DFT results

| formula | space group | case | theory | surface energy [J/m2] |
|---|---|---|---|---|
| Be$_2$MgP$_2$ | P$\bar{3}$m1, #164 | (0001) surface | r2SCAN meta-GGA | 0.58 |
| GeHf$_3$Os$_3$Sb$_2$ | P$\bar{6}$2m, #189 | (20$\bar{2}$1) surface | r2SCAN meta-GGA | 1.26 |